Computed values

BiMoO$_4$F in C2/m was studied in r2SCAN, where its m$_e$* equals 2.70 mₑ. Within r2SCAN, YSc3Se2 in C2/m is found to have a net spin moment of 0.00 μ_B/atom. La$_6$Ag$_3$Ga in P2$_1$/m was studied in r2SCAN, where its shortest La–Ag bond length equals 3.00 Å and its shortest La–Ga bond length equals 3.09 Å. MgPd$_2$Al$_9$ in I4$_1$/amd was studied in r2SCAN, where its zz component of the Mg electric-field-gradient tensor in its principal axis system equals -0.64 ×10²¹ V/m², its Mg-site field-gradient asymmetry parameter equals 0.00, its Mg quadrupolar coupling constant C$_Q$ (absolute value) equals 3.09 MHz, its highest nuclear quadrupole resonance frequency of magnesium equals 0.927 MHz, its zz component of the Pd electric-field-gradient tensor in its principal axis system equals 0.96 ×10²¹ V/m² and its Pd-site field-gradient asymmetry parameter equals 0.99. Within r2SCAN+rVV10, C$_{24}$H$_{20}$Mn$_3$N$_{10}$O$_{10}$ in P$\bar{1}$ is found to have an E$_f$ of -0.37 eV atom⁻¹. Within r2SCAN+rVV10, Cs$_2$SiCl$_6$ in Fm$\bar{3}$m is found to have a density of states effective mass for electrons of 0.62 mₑ, an effective density of states in the conduction band at 300 K of 1.2e+19 cm^-3, an E$_{CB2}$ − E$_{CB1}$ of 3.06 eV, an effective mass of a hole (m*$_h$) of 2.9 mₑ, a density-of-states mass m$_d$* for holes of 9.7 mₑ and an effective DOS N$_v$ (T = 300 K) of 7.6e+20 cm^-3. Within r2SCAN+rVV10, BaAuS$_6$ in P$\bar{1}$ is found to have a mean atomic volume of 24.3 Å³ per atom. Within r2SCAN, NaBaNdSi$_3$O$_9$ in P2$_1$2$_1$2$_1$ is found to have a zz component of the Na electric-field-gradient tensor in its principal axis system of -1.02 ×10²¹ V/m², a Na-site field-gradient asymmetry parameter of 0.83, a Na quadrupolar coupling constant C$_Q$ (absolute value) of 2.57 MHz, a highest nuclear quadrupole resonance frequency of sodium of 1.42 MHz, a zz component of the Ba electric-field-gradient tensor in its principal axis system of -8.13 ×10²¹ V/m² and a Ba-site field-gradient asymmetry parameter of 0.70. Mn2SnF8 in C2/m was studied in r2SCAN+U, where its E$_f$ equals -2.83 eV atom⁻¹. Within r2SCAN, SrMnIrSi2 in I-4m2 is found to have a bulk modulus B of 86 GPa. Within r2SCAN, Ba$_6$Ni$_{25}$S$_{27}$ in Pm$\bar{3}$m is found to have an interband part of Im ε(ω) at a photon energy of 3 eV of 3.3 and an interband part of Im ε(ω) at a photon energy of 5 eV of 7.1. Within r2SCAN, Y$_5$Ge$_3$S in P6$_3$/mcm is found to have a net spin moment of 0.09 μ_B/atom.